Calculated properties

## cubic La6Al2NO (space group No. 225)
r2SCAN results
formation energy per atom: -1.22 eV per atom

## trigonal Ga2SSe2 (space group No. 164)
PBEsol+D3 results
theoretical bandgap energy: 0.00 eV

## FeIr2Zn (space group P4/mmm), +3% biaxial strain in the (001) plane
r2SCAN+SOC results
density of states N(E) averaged over approximately EF ± 0.4 eV: 0.706 states/eV per atom
largest local spin magnetic moment μ_spin: 3.068 μ_B
maximum on-site orbital magnetic moment (absolute value): 0.090 μ_B

## trigonal B4P3As (space group No. 156), +2.4% shear strain between [11-20] and [1-100]
evGW0@r2SCAN results
theoretical smallest direct gap: 3.173 eV

## monoclinic Ag2Ni2TeO6 (space group No. 12)
PBEsol results
density of states N(E) averaged over approximately EF ± 0.4 eV: 0.298 states/eV per atom
electron spin polarization in an energy window around EF: 37.84 %
largest local spin magnetic moment μ_spin: 1.502 μ_B

## cubic SrPtSn (space group No. 198)
MACE-MPA-0 (machine-learned potential) results
Voigt–Reuss–Hill shear modulus: 11.81 GPa
modulus of elasticity (Hill average): 32.79 GPa
C11: 63.90 GPa
C12: 41.24 GPa
C44: 12.14 GPa
Poisson's ratio (Voigt–Reuss–Hill average): 0.388

## orthorhombic PbSi5Ge6 (space group No. 21)
PET-OMat-S (machine-learned potential) results
V/N: 23.4 Å³ per atom

## C10H8I2N2Pt (space group C2/c)
LDA+U results
theoretical smallest direct gap: 1.511 eV

## A15 niobium-three-tin (space group No. 223), +1.6% uniaxial strain along [001]
PBEsol results
density of states N(E) averaged over approximately EF ± 0.2 eV: 1.294 states/eV per atom
strain energy Es: -0.581 meV/atom
tension-positive uniaxial stress: 1.696 GPa

## cubic GeSe (germanium(II) selenide) (space group No. 221)
PBEsol results
formation energy per atom: 0.08 eV per atom
experiment: GeSe (Pnma): formation enthalpy -50.3 kJ/mol (298.15 K, fluorine combustion calorimetry)

## MnFe5Pd2 (space group Pmmm), +1% biaxial strain in the (001) plane
r2SCAN results
total magnetic moment per atom: 2.40 μ_B/atom

## Si24H56BiI9N4 (space group P-1)
r2SCAN results
remark: without LO-TO splitting
ω_max(Γ): 3308 1/cm